When FeRu3Ga2 (space group Amm2) is calculated with hybrid DFT (HSE06) (remark: doubtful: it includes the strain energy of another functional's geometry), the ΔE$_{mix}$ vs. Cmcm Fe$_{2}$Ga and Cmcm Ru$_{2}$Ga is -120.2 meV per atom.
We ran hybrid DFT (HSE06) on the (001) surface of Ca2ScO3 (space group Immm) (4.9 Å film) (remark: doubtful: it includes the strain energy of another functional's geometry) and found that its E$_{surf}$ is 0.74 J/m^2.
When the (001) face of SnAuSb (space group P2$_{1}$3) (film 10.0 angstroms in thickness) is calculated with r2SCAN+SOC, the electron work function is 4.45 eV.
When a thin film exposing the (110) face of Ag$_{2}$RuSc$_{3}$ (~9 Å thick, indexed on the ordered crystal's axes, outermost Ag replaced by Cd) is calculated with DFT (r2SCAN), the mean density of states in a window of roughly ±0.2 eV centred on E$_{F}$ is 0.793 states/eV per atom.
When Zr$_{\mathrm{Au}}$ in AuPd$_{2}$ (space group I4/mmm) (1 in every 9 substituted) is calculated with PET-OMat-S (machine-learned potential), the ΔE$_{sub}$ is -3.63 eV.
We ran r2SCAN+rVV10 on a two-dimensional crystal of Ge$_{2}$SnF$_{8}$ (space group C2/m) (3 monolayers) and found that its average nearest-neighbor distance is 1.929 Å, its thickness d from the bottommost to the topmost atom is 12.70 Å and its mean spacing of neighbouring layers is 4.978 Å.
When Nb$_{\mathrm{Hf}}$ in Cu$_{4}$AuHf (space group F$\bar{4}$3m) (1 in every 4 substituted) is calculated with DFT (r2SCAN), the mean density of states in a window of roughly ±0.4 eV centred on E$_{F}$ is 0.423 states/eV per atom.
We ran rVV10 on Cl$_{\mathrm{Te}}$ (site 1 of 4) in ZrSeTe (space group Cm) (1 in every 12 substituted) and found that its mean density of states in a window of roughly ±0.4 eV centred on E$_{F}$ is 0.325 states/eV per atom.
We ran HISS on Rh$_{4}$Mo (space group I4/mmm) and found that its mean density of states in a window of roughly ±0.4 eV centred on E$_{F}$ is 0.610 states/eV per atom.
We ran DFT (r2SCAN) on a thin film exposing the (11$\bar{2}$0) face of Cu$_{2}$AgRu (thickness ≈ 8 Å, Mg substituted for the outermost Ag) (remark: doubtful) and found that its electron work function is 3.82 eV.
When Se substituting for Cl (1-fold site) in Rb2PdHg2Cl8 (space group C2/m) (1 in 16) is calculated with DFT-PBEsol, the ΔE$_{sub}$ is 1.71 eV.
When orthorhombic VGdO$_{3}$ is calculated with PET-OMat-S (machine-learned potential) (remark: not the ground state), the volume is 11.9 Å3/atom.
We ran hybrid DFT (HSE06) on the (010) face of Na$_{3}$Fr$_{2}$Br$_{5}$ (space group C2/m) (film 7.0 angstroms in thickness) and found that its average nearest-neighbor distance is 2.954 Å, its slab thickness d between the centres of the outermost atoms is 5.017 Å and its shortest interatomic distance is 2.739 Å.
When Va$_{\mathrm{Sc}}^{×}$ (site 1 of 4) in Sc$_{8}$N$_{5}$ (space group R$\bar{3}$m) (supercell of 52 atoms, under scandium-rich conditions) is calculated with DFT-PBEsol, the energy of formation is 3.79 eV.
When the (10$\bar{1}$0) face of NiCa$_{6}$Sb$_{2}$ (space group P$\bar{6}$2m) (film 21.4 angstroms in thickness) is calculated with DFT (r2SCAN), the average nearest-neighbor distance is 3.118 Å, the slab thickness d between the centres of the outermost atoms is 19.91 Å and the shortest interatomic distance is 2.944 Å.
When ordered Hf$_{2}$Se$_{0.5}$S$_{0.5}$ (space group P$\bar{6}$m2) is calculated with HSEsol, the mean density of states in a window of roughly ±0.4 eV centred on E$_{F}$ is 0.367 states/eV per atom.
When Va$_{\mathrm{Mg}}^{×}$ in MgBa$_{2}$SeO$_{6}$ (space group Fm$\bar{3}$m) (40-atom supercell, referenced to the pure elements) is calculated with SevenNet-0 (machine-learned potential), the energy of formation is 5.92 eV.
When a neutral Sr vacancy in BaSr2Ag6 (space group P6/mmm) (27-atom cell) is calculated with hybrid DFT (HSE06), the mean density of states in a window of roughly ±0.4 eV centred on E$_{F}$ is 0.327 states/eV per atom.
When the (100) face of CdNaPS$_{4}$ (space group I$\bar{4}$) (film 12.8 angstroms in thickness) is calculated with MACE-MPA-0 (machine-learned potential), the E$_{surf}$ is 0.19 J/m^2.
When V substituting for Ta in Ta3W5 (space group Im-3m) (1 in 12) is calculated with hybrid DFT (HSE06), the ΔE$_{sub}$ is 0.23 eV.
When Sn$_{2}$AlPd$_{6}$ (space group P$\bar{6}$2m) is calculated with SevenNet-0 (machine-learned potential) (remark: doubtful: it relaxed to a cell whose proportions differ from the given one's by over 8%; without LO-TO splitting), the maximum zone-center phonon frequency (no LO-TO splitting) is 293 cm-1.
We ran MACE-MPA-0 (machine-learned potential) on Cu$_{4}$Pb$_{3}$BaTe$_{8}$ (space group I4mm) (remark: doubtful: the cell and its end members may not have kept one structure) and found that its ΔE$_{mix}$ vs. P4/nmm BaCuTe$_{2}$ and P4/nmm PbCuTe$_{2}$ is -5.278 meV per atom.
When GaZn$_{2}$Pd$_{4}$Mg (space group P4/mmm) is calculated with r2SCAN+rVV10, the mean density of states in a window of roughly ±0.4 eV centred on E$_{F}$ is 0.290 states/eV per atom.
When Se$_{\mathrm{Ga}}$ in TlSe-type In$_{0.5}$Ga$_{0.5}$Te (1 in every 8 substituted) is calculated with DFT (r2SCAN), the ΔE$_{sub}$ is 2.49 eV.